Simulation summary

1. amorphous InGaZnO4 of low density (4.75 g/cm³), O atom (bonded to 1 In and 2 Ga; 3.64 Å from the defect) at interstitial H (charge +1; as a hydroxyl; nearest metals Ga at 2.5 Å, Ga at 2.5 Å, Zn at 2.6 Å, In at 2.9 Å and In at 3.2 Å): LAK on r2SCAN geometries (remark: such values missed their lab check; a learned potential made the glass; the structure isn't a minimum in HSE06) quadrupole coupling C_Q of ¹⁷O 4.54 MHz